| crystal | symmetry | system | method | remark | result |
|---|---|---|---|---|---|
| Ni6Cu3Sn2Sb | P-3m1 | Au substituting for Ni (next to 4 Cu, 1 Sb and 3 Sn), 1 in 24 | HSE06 | - | ΔE<sub>sub</sub> 0.74 eV |
| ZnCo<sub>3</sub>Te<sub>4</sub>O<sub>12</sub> | P-1, No. 2 | - | r2SCAN | not the ground state | magnetization M 0.45 μB/atom |
| GaAlBAs<sub>3</sub> | Imm2, No. 44 | - | HISS | - | electron effective mass m* 0.35 m_e |
| Na2AgI2Cl | Immm | - | PBEsol | - | θ<sub>D</sub> from elastic constants 161.3 K |
| HgTl<sub>2</sub>SnI<sub>4</sub> (mercury thallium tin iodide) | C2/m, No. 12 | neutral He<sub>i</sub>, vs. pure elements, 24 atoms/cell | PBEsol | - | E<sub>form</sub> 0.35 eV |
| La<sub>3</sub>Cu<sub>4</sub>Zn<sub>7</sub> intermetallic | C2/m, No. 12 | - | r2SCAN | - | density of states N(E) averaged over approximately E<sub>F</sub> ± 0.4 eV 0.518 states/eV per atom |
| LaCu<sub>2</sub>SnSb (lanthanum copper tin antimonide) | - | (110)-cut slab, t<sub>film</sub> ≈ 9 Å, surface ∥ parent {100}_tet, Au replacing the outermost Cu | HSE06 | - | E<sub>vac</sub> − E<sub>F</sub> 4.00 eV |
| Mg<sub>4</sub>Zn<sub>4</sub>S<sub>7</sub>Se | Pm, No. 6 | neutral Va<sub>S</sub> (site 6 of 7), vs. pure elements, 32 atoms/cell | HSE06 | - | E<sub>form</sub> 4.27 eV |
| Y3AgZn2 | P4/mmm | - | rMS-RPBEl | - | computed bandgap 0.00 eV |
| Y<sub>2</sub>RuCo intermetallic | Fm-3m, No. 225 | (110) face, film 7.1 angstroms in thickness | HSE12s | - | magnetization M 0.46 μB/atom |
| Co<sub>6</sub>SiGe<sub>2</sub> | P-62m, No. 189 | - | HSE06 | doubtful: the cells may be in different spin or electronic states, so their differences needn't come from the stated change | density of states N(E) averaged over approximately E<sub>F</sub> ± 0.4 eV 0.340 states/eV per atom; spin polarization P close to the Fermi level -30.89 %; largest local spin magnetic moment μ<sub>spin</sub> 1.776 Bohr magnetons |
| Co<sub>4</sub>B<sub>6</sub>O<sub>13</sub> | I-43m, No. 217 | Fe<sub>Co</sub>, on 1 of 8 sublattice sites | r2SCAN+rVV10 | not the ground state | total magnetic moment per cell 25 Bohr magnetons; largest local spin magnetic moment μ<sub>spin</sub> 3.486 Bohr magnetons |
| Hf3Se2Te4 | P3m1 | neutral Hf vacancy (site 2 of 3), 36-atom cell, from the pure elements | PET-MAD-S 1.6 (machine-learned potential) | doubtful: it includes the strain energy of another functional's geometry | E<sub>form</sub> 5.09 eV |
| YSc<sub>3</sub>In<sub>3</sub>N<sub>7</sub> (yttrium scandium indium nitride) | Cm, No. 8 | Sn<sub>In</sub> (site 2 of 3), on 1 of 9 sublattice sites | PBEsol | - | ΔE<sub>sub</sub> 0.81 eV |
| Y<sub>4</sub>HfN<sub>5</sub> (yttrium hafnium nitride) | I4/m, No. 87 | (110) face, film 16.0 angstroms in thickness | LDA | - | E<sub>vac</sub> − E<sub>F</sub> 1.30 eV |
| TiAgCu<sub>4</sub> intermetallic | F-43m, No. 216 | neutral Ag<sub>Cu</sub>, 24-atom supercell | v2-sregTM | - | density of states N(E) averaged over approximately E<sub>F</sub> ± 0.4 eV 0.598 states/eV per atom |
| AgCuAu<sub>2</sub>Sn<sub>2</sub> intermetallic | Immm, No. 71 | (001) face, film 13.5 angstroms in thickness | LDA | doubtful: it includes the strain energy of another functional's geometry | γ<sub>surf</sub> 0.93 J/m2 |
| Pd<sub>13</sub>Te<sub>3</sub> (palladium telluride) | Fd-3m, No. 227 | Pb<sub>Pd</sub> (next to 10 Pd and 4 Te), on 1 of 26 sublattice sites | MN15-L | - | density of states N(E) averaged over approximately E<sub>F</sub> ± 0.4 eV 0.536 states/eV per atom |
| Ti3Ta2C4 | C2/m | Nb substituting for Ta, 1 in 6 | r2SCAN | - | ΔE<sub>sub</sub> 0.10 eV |
| Ta3W3Mo2 | Amm2 | Bi substituting for Ta (next to 2 Mo, 2 Ta and 4 W), 1 in 12 | SOGGA | doubtful: it includes the strain energy of another functional's geometry | ΔE<sub>sub</sub> 3.13 eV |
| MgLa<sub>2</sub>P<sub>2</sub> (magnesium lanthanum phosphide) | P4/mbm, No. 127 | - | r2SCAN+SOC | - | density of states N(E) averaged over approximately E<sub>F</sub> ± 0.2 eV 0.167 states/eV per atom |
| ScTi<sub>7</sub>Mo<sub>2</sub>Al<sub>6</sub> intermetallic | C2, No. 5 | - | PBEsol | - | mean bond length at the Sc site for 14-fold coordination 2.965 Å; mean bond length at the Ti site for 14-fold coordination 2.927 Å |
| YbBO3 | R-3c | - | SOGGA11 | 4f levels left out | computed largest E<sub>g</sub> near the Fermi energy 6.214 eV; computed gap between the highest occupied and lowest unoccupied levels 6.214 eV |
| ScAlO<sub>3</sub> perovskite | - | Cd<sub>Sc</sub>, on 1 of 8 sublattice sites | HSE06 | doubtful: it includes the strain energy of another functional's geometry | ΔE<sub>sub</sub> 9.25 eV |
| Pb4SnSe5 | C2/m | (100) surface, 12.4 Å film | HSE06 | - | ionization potential (IP) 4.82 eV |
| PtZn3 | - | (100) film, about 8 Å thick, with Co for the outermost Pt | r2SCAN | doubtful | density of states N(E) averaged over approximately E<sub>F</sub> ± 0.2 eV 0.297 states/eV per atom; spin polarization P close to the Fermi level -3.84 %; largest local spin magnetic moment μ<sub>spin</sub> 1.629 Bohr magnetons |
| (11-20)-oriented CdInSbSe surface | R3m, No. 160 | film 11.2 angstroms in thickness | PBEsol | - | computed bandgap 0.83 eV |
| KFeCl4 | P21/c | - | HSE06 | - | magnetization M 0.83 μB/atom |
| LaMo<sub>2</sub>Si<sub>2</sub>C | P4/mmm, No. 123 | - | MACE-MPA-0 (machine-learned potential) | - | bulk elastic modulus 176 GPa |
| Pb<sub>2</sub>GeBr<sub>6</sub> | P-31m, No. 162 | - | r2SCAN+rVV10 | - | mean atomic volume 33.3 Å3/atom |
| MgY<sub>4</sub>Zn<sub>2</sub>Al intermetallic | R-3m, No. 166 | La<sub>Y</sub> (14-fold site), on 1 of 16 sublattice sites | MACE-MPA-0 (machine-learned potential) | - | ΔE<sub>sub</sub> 0.17 eV |
| PbSn<sub>4</sub>S<sub>5</sub> (lead tin sulfide) | I4, No. 79 | neutral Va<sub>S</sub> (next to 1 Pb and 5 Sn), 30-atom supercell | r2SCAN | doubtful: the cells may differ in a second way, such as a distortion that only some of them made, so their differences needn't come from the stated change | computed largest E<sub>g</sub> near the Fermi energy 0.289 eV; computed gap between the highest occupied and lowest unoccupied levels 0.289 eV |